First-principles data

crystal & symmetry & functional & formation energy [eV per atom] \\
\hline
Li$_{3}$BaCd$_{2}$P$_{3}$ & R3m, No. 160 & r2SCAN+rVV10 & -0.77 \\
CaSiS$_{3}$ & Cmce, No. 64 & r2SCAN+rVV10 & -1.44 \\
KBeB$_{3}$N$_{4}$ & C2, No. 5 & r²SCAN & -1.23 \\
LiZn$_{2}$Ga & Fm$\bar{3}$m, No. 225 & PBE & -0.15 \\
BiInSe$_{2}$ & P4/mmm, No. 123 & r2SCAN+rVV10 & -0.37 \\
cristobalite-type BAsO$_{4}$ & - & r2SCAN+rVV10 & -1.86 \\
dolomite-type BaTi(BO3)2 & R-3 & HSE06 & -2.94 \\
BaCd2 & Imma & r²SCAN & -0.38 \\